tetragonal La$_2$CuZnAl$_6$ (P4mm, No. 99) | DFT-PBEsol | shear modulus (Hill average): 52.31 GPa | Young's modulus (Hill average): 129.8 GPa | elastic constant C11: 145.3 GPa | elastic constant C12: 34.62 GPa | elastic constant C13: 65.99 GPa | elastic constant C33: 127.2 GPa
tetragonal ZrTiAu (I4mm, No. 107) | PET-OMat-S (machine-learned potential) | shear modulus (Hill average): 49.97 GPa | Young's modulus (Hill average): 132.0 GPa | elastic constant C11: 191.8 GPa | elastic constant C12: 71.27 GPa | elastic constant C13: 105.0 GPa | elastic constant C33: 158.5 GPa
rhombohedral ZnY$_2$GeO$_6$ (R-3, No. 148) | PET-OMat-S (machine-learned potential) | shear modulus (Hill average): 50.69 GPa | Young's modulus (Hill average): 133.9 GPa | elastic constant C11: 249.5 GPa | elastic constant C12: 134.8 GPa | elastic constant C13: 52.23 GPa | elastic constant C33: 181.5 GPa
RuAgZnSn (F-43m) | MACE-MPA-0 (machine-learned potential) | shear modulus (Hill average): 22.43 GPa | Young's modulus (Hill average): 63.18 GPa | elastic constant C11: 125.3 GPa | elastic constant C12: 110.3 GPa | elastic constant C44: 44.86 GPa | Poisson's ratio (Hill average): 0.409
orthorhombic ZrSnGe$_2$O$_8$ (Imm2, No. 44) | PET-MAD-S 1.6 (machine-learned potential) | shear modulus (Hill average): 102.3 GPa | Young's modulus (Hill average): 264.1 GPa | Poisson's ratio (Hill average): 0.291 | longitudinal speed of sound in a polycrystal: 7.527 km/s | transverse speed of sound in a polycrystal: 4.088 km/s | elastic Debye temperature: 612.1 K
YSeF (P-6m2) | PET-MAD-S 1.6 (machine-learned potential) | shear modulus (Hill average): 47.84 GPa | Young's modulus (Hill average): 122.6 GPa | elastic constant C11: 183.0 GPa | elastic constant C12: 94.24 GPa | elastic constant C13: 36.44 GPa | elastic constant C33: 157.2 GPa
Ca3Sc4O9 (R3) | MACE-MPA-0 (machine-learned potential) | shear modulus (Hill average): 54.75 GPa | Young's modulus (Hill average): 143.4 GPa | elastic constant C11: 225.2 GPa | elastic constant C12: 97.19 GPa | elastic constant C13: 52.83 GPa | elastic constant C33: 276.2 GPa
trigonal PtCu$_3$Ag$_2$ (P-3m1, No. 164) | MACE-MPA-0 (machine-learned potential) | shear modulus (Hill average): 44.28 GPa | Young's modulus (Hill average): 119.0 GPa | elastic constant C11: 208.9 GPa | elastic constant C12: 100.1 GPa | elastic constant C13: 81.54 GPa | elastic constant C33: 200.4 GPa
orthorhombic Sr$_3$Mg$_3$N$_2$Sb$_2$ (Fmmm, No. 69) | PET-OMat-S+D3(BJ) (machine-learned potential) | shear modulus (Hill average): 45.08 GPa | Young's modulus (Hill average): 108.9 GPa | highest zone-centre vibration of the computed cell: 415.6 cm⁻¹ | Poisson's ratio (Hill average): 0.208 | longitudinal speed of sound in a polycrystal: 5.127 km/s | transverse speed of sound in a polycrystal: 3.113 km/s
orthorhombic ordered Mg$_{0.25}$Cd$_{0.25}$Zn$_{0.5}$Se (Pmm2, No. 25) | PET-OMat-S (machine-learned potential) | shear modulus (Hill average): 20.45 GPa | Young's modulus (Hill average): 53.90 GPa | Poisson's ratio (Hill average): 0.318 | longitudinal speed of sound in a polycrystal: 4.051 km/s | transverse speed of sound in a polycrystal: 2.092 km/s | elastic Debye temperature: 235.7 K
monoclinic PbCdSn$_2$Te$_4$ (P2/m, No. 10) | DFT-PBEsol | shear modulus (Hill average): 21.72 GPa | Young's modulus (Hill average): 56.58 GPa | Poisson's ratio (Hill average): 0.303 | longitudinal speed of sound in a polycrystal: 3.257 km/s | transverse speed of sound in a polycrystal: 1.733 km/s | elastic Debye temperature: 184.2 K
tetragonal Zr$_3$Ni (P4/mmm, No. 123) | EAM (force field) | shear modulus (Hill average): 39.46 GPa | Young's modulus (Hill average): 105.6 GPa | elastic constant C11: 141.1 GPa | elastic constant C12: 78.95 GPa | elastic constant C13: 99.83 GPa | elastic constant C33: 139.0 GPa
cubic Ca$_2$AlTaO$_6$ (Fm-3m, No. 225) | DFT-PBEsol | shear modulus (Hill average): 109.6 GPa | Young's modulus (Hill average): 275.2 GPa | elastic constant C11: 346.9 GPa | elastic constant C12: 108.4 GPa | elastic constant C44: 103.5 GPa
Cu3P2 (P-4m2) | MACE-MPA-0 (machine-learned potential) | shear modulus (Hill average): 16.74 GPa | Young's modulus (Hill average): 47.74 GPa | elastic constant C11: 133.8 GPa | elastic constant C12: 99.87 GPa | elastic constant C13: 86.17 GPa | elastic constant C33: 158.0 GPa
cubic Sc$_4$P$_3$N (Pm-3m, No. 221) | DFT-PBEsol | shear modulus (Hill average): 78.05 GPa | Young's modulus (Hill average): 190.9 GPa | highest zone-centre vibration of the computed cell: 392.9 cm⁻¹ | Poisson's ratio (Hill average): 0.223 | longitudinal speed of sound in a polycrystal: 7.788 km/s | transverse speed of sound in a polycrystal: 4.649 km/s
Ba3Pb3Sr2Ta4O18 (P-6) | SevenNet-0 (machine-learned potential) | shear modulus (Hill average): 13.36 GPa | Young's modulus (Hill average): 37.97 GPa | highest zone-centre vibration of the computed cell: 777.3 cm⁻¹ | energy of mixing from Ba3SrTa2O9 and Pb3SrTa2O9 in the P63/m structure: 2.833 meV/atom | Poisson's ratio (Hill average): 0.420 | longitudinal speed of sound in a polycrystal: 3.654 km/s